First-principles data

r2SCAN gives CaRu₂C₂ (Fddd) a plasma frequency ωp of 2.72 eV, an rms Fermi velocity ⟨v_F²⟩^(1/2) of 4.91 ×10⁵ m/s, a ρ0 × λ of 33.5 ×10⁻¹⁶ Ω m², a minimum plasma frequency of 2.21 eV, a largest principal value of ωp of 3.30 eV and a ρ0λ along the best axis of 23.3 ×10⁻¹⁶ Ω m².